First-principles data

At the PBEsol level, an In_Zn center in wolframite-type ZnWO4 (1/4 substitution) shows a lattice constant a of 4.728 Å, a lattice constant b of 5.745 Å, a lattice constant c of 4.986 Å, a mean distance from the doped site to its 6 nearest neighbours of 2.162 Å and a change in volume per atom of 2.920 %.

At the r2SCAN level, the (100) surface plane of tetragonal NbWCr2N2 (P4/nmm, #129) (9.0 Å slab) (remark: doubtful: it includes the strain energy of another functional's geometry) shows a surface energy of 3.27 J/m².